formula	case	method	remark	result
isolated gallium adatom supported on monolayer hexagonal BN	-	r2SCAN+rVV10	this method missed its lab check on metal adatoms	adsorption energy from the free atom (negative if bound) -0.323 eV
BP (F-43m) with C on 1.56% of the P sites (6.7×10²⁰ cm⁻³)	periodic array of neutral dopants, at the undoped r2SCAN lattice, no spin-orbit coupling	TASK on r2SCAN geometries	not checked against measurements	Fermi level below the valence band edge 0.257 eV; Fermi level below the conduction band edge 1.724 eV
clean Ti(0001) single-crystal surface	ordered monolayer of the amine C6H7N (R-NH2 → RNH2*, R = phenyl)	BEEF-vdW on rev-vdW-DF2 geometries	this kind of calculation missed its lab check; r2SCAN+rVV10's magnetism here may be an artefact; at one density or more, not every molecule is bonded to the surface; at one density or more, a ring has leant over, and binds through its carbons; at one density or more, without spin, though the layer may be magnetic	packing density with the lowest energy per molecule (out of 3.37, 3.85 and 4.49) 3.37 molecules/nm²
Si,Sn-codoped polar orthorhombic HfO2 (Pca2₁) with 6.25% Si and 6.25% Sn on the cation sites	mechanically free, single SQS configuration Hf28Si2Sn2O64, uniform polarization flip, spacer layers turn polar and polar layers turn into spacers	HSE06 on r2SCAN+rVV10 geometries	the polar phase is strongly distorted	calculated band gap (at the transition state) 5.99 eV